DFT results

We ran r2SCAN and r2SCAN+rVV10 on trigonal ordered W$_{0.75}$Mo$_{0.25}$SeS [P3m1] (remark: signs depend on the cell's orientation) and found that its r33 (electronic contribution) is -0.13 pm/V, its r22 (electronic contribution) is 0.09 pm/V, its r51 (electronic contribution) is -0.02 pm/V and its r13 (electronic contribution) is -0.01 pm/V.
We ran DFT (r2SCAN) on rhombohedral Cd1 N3 O6 Tl1 [R3] (remark: signs depend on the cell's orientation) and found that its r33 (electronic contribution) is 3.05 pm/V, its r11 (electronic contribution) is 0.54 pm/V, its r13 (electronic contribution) is 1.01 pm/V, its r51 (electronic contribution) is 1.00 pm/V, its r41 (electronic contribution) is 0.00 pm/V and its r22 (electronic contribution) is -0.06 pm/V.
When hexagonal Ba1 O12 Sr2 Y6 [P$\bar{6}$] is calculated with DFT (r2SCAN) (remark: signs depend on the cell's orientation), the r22 (electronic contribution) is 0.05 pm/V and the r11 (electronic contribution) is -0.04 pm/V.
When trigonal ordered Ge$_{0.75}$Si$_{0.25}$O$_2$ [P3$_2$21] is calculated with DFT (r2SCAN) (remark: signs depend on the cell's orientation), the r11 (electronic contribution) is 0.66 pm/V and the r41 (electronic contribution) is 0.00 pm/V.
When orthorhombic Cd2 Mg1 S1 Se2 [Cmc2$_1$] is calculated with r2SCAN and r2SCAN+rVV10 (remark: signs depend on the cell's orientation), the r33 (electronic contribution) is -1.77 pm/V, the r42 (electronic contribution) is 0.94 pm/V, the r23 (electronic contribution) is 0.96 pm/V, the r13 (electronic contribution) is 0.91 pm/V and the r51 (electronic contribution) is 0.89 pm/V.
When ZnGa2Se3S [P1] is calculated with DFT (r2SCAN) (remark: signs depend on the cell's orientation), the r41 (electronic contribution) is 2.85 pm/V, the r52 (electronic contribution) is 2.85 pm/V, the r63 (electronic contribution) is 2.92 pm/V, the r51 (electronic contribution) is -0.22 pm/V, the r43 (electronic contribution) is 0.25 pm/V and the r23 (electronic contribution) is 0.27 pm/V.
We ran r2SCAN and r2SCAN+rVV10 on monoclinic silicon monotelluride (SiTe) [Cm] (remark: signs depend on the cell's orientation) and found that its r33 (electronic contribution) is 21.4 pm/V, its r31 (electronic contribution) is -16.8 pm/V, its r53 (electronic contribution) is -15.9 pm/V, its r13 (electronic contribution) is 9.50 pm/V, its r11 (electronic contribution) is -12.2 pm/V and its r51 (electronic contribution) is 9.83 pm/V.
When MgHgCd2S4 [I-42m] is calculated with r2SCAN and r2SCAN+rVV10 (remark: signs depend on the cell's orientation), the r63 (electronic contribution) is -2.32 pm/V and the r41 (electronic contribution) is -2.31 pm/V.
When Cu2CdSiSeS3 [Cm] is calculated with DFT (r2SCAN) (remark: signs depend on the cell's orientation), the r51 (electronic contribution) is -1.05 pm/V, the r13 (electronic contribution) is -1.05 pm/V, the r42 (electronic contribution) is 0.22 pm/V, the r23 (electronic contribution) is 0.23 pm/V, the r11 (electronic contribution) is -0.38 pm/V and the r33 (electronic contribution) is -0.63 pm/V.
When hexagonal Ga1 Lu1 O3 [P6$_3$cm] is calculated with DFT (r2SCAN) (remark: signs depend on the cell's orientation), the r33 (electronic contribution) is -0.22 pm/V, the r51 (electronic contribution) is 0.12 pm/V and the r13 (electronic contribution) is 0.12 pm/V.
We ran DFT (r2SCAN) on rhombohedral Ca1 F1 N1 Sr1 [R3m] (remark: signs depend on the cell's orientation) and found that its r13 (electronic contribution) is 2.88 pm/V, its r51 (electronic contribution) is 3.76 pm/V, its r22 (electronic contribution) is 2.80 pm/V and its r33 (electronic contribution) is -0.16 pm/V.
When orthorhombic ordered Mg$_{0.75}$Hg$_{0.25}$S [Pmn2$_1$] is calculated with DFT (r2SCAN) (remark: signs depend on the cell's orientation), the r33 (electronic contribution) is 1.63 pm/V, the r13 (electronic contribution) is -0.81 pm/V, the r51 (electronic contribution) is -0.80 pm/V, the r23 (electronic contribution) is -0.76 pm/V and the r42 (electronic contribution) is -0.74 pm/V.